DFT results

## SbO2 (Pnna), (010) surface, top layer a half-occupied layer of Sb, then O
r2SCAN results
outward displacement of the outermost Sb atoms relative to the slab centre: -0.57 angstrom

## GdRhIn2 (Cmcm), (100) surface, ending in GdRhIn2 over GdRhIn2
r2SCAN results
outward displacement of the outermost Gd atoms relative to the slab centre: -0.17 angstrom
outward displacement of the outermost Rh atoms relative to the slab centre: -0.14 angstrom
outward displacement of the outermost In atoms relative to the slab centre: 0.10 angstrom

## K2OHBr (P2_1/m), (100) surface, top layer H, then Br
r2SCAN results
outward displacement of the outermost H atoms relative to the slab centre: 0.17 angstrom

## BaBiO3 (Pm-3m), (210) surface, ending in half a plane of BiO2 over BaO
r2SCAN results
outward displacement of the outermost O atoms relative to the slab centre: -0.43 angstrom
outward displacement of the outermost Bi atoms relative to the slab centre: -0.10 angstrom